Crystal	System	Functional	B-Ge distance at the transition state (a bond that the reaction forms) [Å]	H-Si distance at the transition state (a bond that the reaction forms) [Å]	B-H distance at the transition state (a bond that the reaction breaks) [Å]	Lower bound on the transition state's imaginary frequency [cm-1]
otherwise H-covered Si(001)-2×1	reaction BH3(g) → BH2* + H* (dissociative adsorption; BH2 goes to the Ge atom and H to the Si atom) at the two atoms of one dimer (bare Si and bare Ge), 2.36 nm² cell	r²SCAN+rVV10	2.03	1.52	1.86	353